Q: What does SCAN give for ZrTa2C3 (C2/c) (remark: doubtful: it includes the strain energy of another functional's geometry)?
A: The configurational energy (Immm ordering taken as zero) is 0.134 meV/atom.

Q: What does GGA-PBEsol give for Ti3CrMo2N6 (P-6) (+1.5% biaxial strain parallel to (0001))?
A: The volume is 10 Å³/atom.

Q: What does GGA-PBEsol give for Ni2InSb (Fm-3m) (external pressure of 2 GPa)?
A: The DOS near E_F (about ±0.2 eV) is 0.511 states/eV per atom and the avg. Fermi velocity v_F is 4.736 10⁵ m/s.

Task: estimate the TPSS result for PbTi2SnO6 (P4/mmm) (external pressure of 4.5 GPa).
Answer: hole effective mass m_h* harmonically averaged over directions 0.381 m₀

Q: What does GGA-PBE give for Pb4S3Se (R-3m) (-1.6% uniaxial strain along [0001])?
A: The ⟨ε_⊥⟩ is 0.539 %.

Q: What does GGA-PBE give for InGaAl3As5 (R3m)?
A: The unit-cell parameter a is 4.116 Å, the length of lattice vector c is 50.48 Å, the crystal density is 4.305 g/cm³, the mean distance to the closest neighbouring atom is 2.495 Å, the d_min(Al–first shell) is 2.482 Å and the longest Al–neighbour distance in the first coordination sphere is 2.507 Å.

Q: What does DFT-LDA give for ordered Cd0.4Zn0.6S0.6Se0.4 (R3m) (+0.8% biaxial strain parallel to (0001))?
A: The volume is 22 Å³/atom.

Q: What does PBE+U give for Ca2Tl3VO6 (Fddd)?
A: The largest local spin magnetic moment μ_spin is 0.000 Bohr magnetons.

Q: What does r2SCAN+rVV10 give for TlGaSSe (P-6m2)?
A: The ΔE_f is -0.4 eV atom⁻¹.

Q: What does DFT-LDA give for GeScSbTe4 (R3m) (remark: doubtful)?
A: The DOS near E_F (about ±0.2 eV) is 0.080 states/eV per atom.

Q: What does GGA-PBEsol give for GaZnInO4 (R3m) (at the lattice parameters of GaCdInO4)?
A: The mean distance to the closest neighbouring atom is 2.050 Å and the average distance from the Zn site to its 4 nearest neighbors is 2.053 Å.

Task: estimate the GGA-PBEsol result for Li4MgGeO4 (C2/m) (external pressure of 2.5 GPa).
Answer: unit-cell parameter a 11.29 Å, lattice parameter b 2.976 Å, length of lattice vector c 5.561 Å, crystal density 3.467 g/cm³, mean distance to the closest neighbouring atom 1.957 Å and d_min(Li–first shell) 1.901 Å